monoclinic Mg₂ZrTiN₄ (P2/m, monoclinic), neutral Ti-site vacancy, periodic cell with 48 atoms by r2SCAN meta-GGA => mean outward relaxation of the nearest neighbours around the defect 0.213 Å, largest displacement of a host atom 0.233 Å
trigonal Ta₂Nb₃VC₃ (P3m1, trigonal), neutral Nb-on-Ta antisite defect (site 2 of 2), periodic cell with 36 atoms by r2SCAN meta-GGA => mean outward relaxation of the nearest neighbours around the defect 0.010 Å, largest displacement of a host atom 0.010 Å
tetragonal Nb₆VPt (I4/mmm, tetragonal), neutral Pt-site vacancy, periodic cell with 32 atoms by r2SCAN meta-GGA => mean outward relaxation of the nearest neighbours around the defect -0.088 Å, largest displacement of a host atom 0.088 Å
tetragonal Ba₂Ca₂PBiO (I4mm, tetragonal), neutral P-site vacancy, periodic cell with 35 atoms by r2SCAN meta-GGA => mean outward relaxation of the nearest neighbours around the defect 0.057 Å, largest displacement of a host atom 0.128 Å